Simulation summary

| Crystal | Symmetry | System | Theory | Remark | Result | lab value |
|---|---|---|---|---|---|---|
| AlWO4 | P2_1/c | (100) surface plane | r2SCAN+U | - | γ_surf 1.6 J/m^2 | - |
| Na (sodium) | P4_2/mnm | (210) surface plane | DFT-r2SCAN | - | γ_surf 0.2 J/m^2 | Na (Im-3m): mean surface energy 0.28 J/m² |
| SrMg2N2 | P-3m1 | - | DFT-HSE06 | - | formation energy -0.7 eV per atom | - |
| KSc21Te32 | P2/m | - | r2SCAN+rVV10 | - | calculated band gap 0.3 eV | - |
| ordered Mg0.75Zn0.25Se | P-43m | - | HSEsol | - | V/N 25 Å³ per atom | - |
| Na2DyTcO6 | P21/c | - | DFT-HSE06 | 4f levels left out | calculated minimum direct band gap 2.27 eV | - |
| Ba7Ir2O13 | C2 | - | DFT-r2SCAN | - | modulus of rigidity 36 GPa; Young's modulus (Y) 93 GPa | - |
| NaCaAlH2F4 | P321 | - | r2SCAN+rVV10 | - | magnetization M 0.0 μB/atom | - |
| KGaAl4O2N4 | I-4m2 | - | r2SCAN+rVV10 | - | formation energy -1.8 eV per atom | - |
| NaSr2YOs4Si4 | P4/mmm | - | DFT-r2SCAN | - | ρ 7.26 g/cc; energy relative to the most stable decomposition products 4 meV/atom; E_coh 5.56 eV per atom; DOS(EF) 0.39 per eV per atom | - |
| Bi3SbS6 | P2_1/m | - | r2SCAN+D4 | - | B0 34 GPa | - |
| HfW3Cl10 | C2/m | - | r2SCAN+rVV10 | - | V/N 27 Å³ per atom | - |